[MS-B86bl] GaPt6Nb (space group P4/mmm), neutral platinum vacancy defect (Vac_Pt) (next to 4 Ga and 8 Pt), 32-atom simulation cell, with respect to the elemental phases (remark: doubtful: it includes the strain energy of another functional's geometry): formation enthalpy = 1.35 eV
[r2SCAN] Al2InSc5 (space group I4/mcm), neutral indium antisite on the scandium site (In_Sc) (12-fold site), 32-atom simulation cell, with respect to the elemental phases: formation enthalpy = 0.43 eV
[PBEsol] Mn3Cr4CeO12 (space group Im-3), neutral chromium antisite on the manganese site (Cr_Mn), 40-atom simulation cell, with respect to the elemental phases (remark: not the ground state): formation enthalpy = -0.04 eV
[LDA] Sr2PtZn3Ga4 (space group P-4m2), neutral Ga vacancy (site 1 of 3), 30-atom cell, from the pure elements (remark: doubtful: it includes the strain energy of another functional's geometry): formation enthalpy = 1.25 eV
[LDA] LaMg2 (space group P63/mmc), neutral magnesium vacancy defect (Vac_Mg) (site 1 of 2), supercell size: 36 atoms, chemical potential limit: La-rich (remark: doubtful: it includes the strain energy of another functional's geometry): formation enthalpy = 1.19 eV
[PBEsol] TaNb4TiC6 (space group P1), neutral carbon vacancy defect (Vac_C) (next to 5 Nb and 1 Ta), 36-atom simulation cell, with respect to the elemental phases: formation enthalpy = 0.12 eV
[PBEsol] Ga3Ag3Mg (space group R-3), neutral carbon interstitial (C_i), 28-atom simulation cell, with respect to the elemental phases: formation enthalpy = 2.13 eV
[rev-vdW-DF2] TaMoS2Se2 (space group P-6m2), neutral sulfur vacancy defect (Vac_S), 24-atom simulation cell, with respect to the elemental phases: formation enthalpy = 3.10 eV
[r2SCAN] W4VSi10 (space group Fmmm), neutral silicon vacancy defect (Va_Si) (next to 5 Si, 1 V and 4 W), 45-atom simulation cell, with respect to the elemental phases: formation enthalpy = 2.82 eV
[LDA] Y3Rh2AuZn3 (space group P31m), neutral Zn vacancy, 27-atom cell, from the pure elements (remark: doubtful: it includes the strain energy of another functional's geometry): formation enthalpy = 1.71 eV
[rev-vdW-DF2] GaPdMg (space group P-6m2), neutral magnesium antisite on the gallium site (Mg_Ga), 36-atom simulation cell, with respect to the elemental phases (remark: doubtful: it includes the strain energy of another functional's geometry): formation enthalpy = 0.50 eV
[TM] Mg3IrZn8 (space group Cm), neutral C interstitial, 36-atom cell, from the pure elements (remark: doubtful: it includes the strain energy of another functional's geometry): formation enthalpy = 2.98 eV
[LDA] Al2Ir3Ta (space group P4/mmm), neutral tantalum vacancy defect (Vac_Ta), 24-atom simulation cell, with respect to the elemental phases (remark: doubtful: it includes the strain energy of another functional's geometry): formation enthalpy = 4.36 eV
[PET-OMat-S (machine-learned potential)] Co2RuTa (space group I4/mmm), neutral ruthenium vacancy defect (Vac_Ru), 32-atom simulation cell, with respect to the elemental phases: formation enthalpy = 1.99 eV
[r²SCAN+SOC] Ga3CuTi3 (space group C2/m), neutral titanium antisite on the gallium site (Ti_Ga) (next to 1 Cu, 3 Ga and 7 Ti), 42-atom simulation cell, with respect to the elemental phases (remark: doubtful: it includes the strain energy of another functional's geometry): formation enthalpy = 1.48 eV
[PBEsol] PtWNb14 (space group Cmmm), neutral niobium vacancy defect (Vac_Nb) (site 2 of 6), 32-atom simulation cell, with respect to the elemental phases: formation enthalpy = 2.98 eV